With r²SCAN, we obtain for a (11$\bar{2}$0)-oriented surface of lithium niobite (LiNbO$_{2}$) [R3m] (slab thickness = 5.8 Å) a surface energy of 2.39 J/m2. With PET-OMat-S (machine-learned potential), we obtain for the (11-20) surface of Ag2Cu2In [R-3m] (10.1 Å film) a surface energy of 0.48 J/m2. With B1WC, we obtain for Ag$_{2}$ZnGeTe$_{4}$ [I$\bar{4}$] a calculated gap between filled and empty levels of 0.806 eV. With GGA-PBEsol, we obtain for a Sc$_{Ca}$ center (9-fold site) in Ca$_{2}$MgAsSb [Cmc2$_{1}$] (1-in-12 replacement) a calculated widest gap near the Fermi level of 0.871 eV and a calculated gap between filled and empty levels of 0.000 eV. Calculations on a Fe$_{Cr}$ center in Hf$_{2}$TiCrN$_{4}$ [I$\bar{4}$m2] (1-in-4 replacement) with r2SCAN+rVV10 (remark: doubtful) yield a net spin moment of the cell of 12.63 μB. Calculations on Sc$_{2}$Ni$_{5}$Cu$_{5}$ [Pmmm] with r²SCAN yield a lattice constant a of 3.939 Å, a lattice constant b of 4.790 Å and a lattice constant c of 8.269 Å. With GGA-PBEsol, we obtain for a Cd$_{i}^{0}$ center in Cd$_{2}$OS [Pnma] (32-site supercell) (remark: doubtful) a net spin moment of the cell of 0.136 μB and a largest spin moment on one atom of 0.021 μB. Calculations on a Sc$_{Pt}^{0}$ center in BaSc$_{2}$Pt$_{2}$ [I4/mmm] (25-site supercell) with SG4 yield a density of states within about 0.4 eV of the Fermi level of 0.949 states/eV per atom. Calculations on a (10$\bar{1}$0)-oriented surface of MoNi$_{3}$ [P6$_{3}$/mmc] (slab thickness = 13.0 Å) with DFT-LDA yield a density of states within about 0.2 eV of the Fermi level of 0.974 states/eV per atom. Calculations on a V$_{Te}^{0}$ center (site 1 of 3) in Pb$_{5}$CdSe$_{3}$Te$_{3}$ [P3m1] (36-site supercell) with HISS+SOC yield a calculated widest gap near the Fermi level of 0.227 eV and a calculated gap between filled and empty levels of 0.227 eV. Calculations on InAlS$_{2}$Se [Cmc2$_{1}$] with rev-vdW-DF2 yield a volume of 23.6 Å³/atom. With HSE, we obtain for a (001)-oriented surface of InGa$_{2}$AlSe$_{6}$ [C2/c] (slab thickness = 13.0 Å) a calculated band gap of 1.80 eV.